ZrCrPt6 (#123)
functional: DFT-r2SCAN
near-Fermi-level density of states (DOS, window half-width ≈ 0.2 eV): 0.865 states/eV per atom
spin polarization near EF: 38.08 %
highest spin moment of any atom: 3.473 μ_B

Zn2GaMg (#51), uniaxially strained by -1% along [001]
functional: r2SCAN+SOC
near-Fermi-level density of states (DOS, window half-width ≈ 0.2 eV): 0.291 states/eV per atom

WFeNi6 (#123), external pressure of 5 GPa
functional: DFT (LDA)
near-Fermi-level density of states (DOS, window half-width ≈ 0.2 eV): 1.240 states/eV per atom
spin polarization near EF: -45.25 %
highest spin moment of any atom: 2.776 μ_B

FeCo4Ni2Pd (#6)
functional: MGGAC
near-Fermi-level density of states (DOS, window half-width ≈ 0.2 eV): 0.727 states/eV per atom
spin polarization near EF: -60.75 %
highest spin moment of any atom: 3.085 μ_B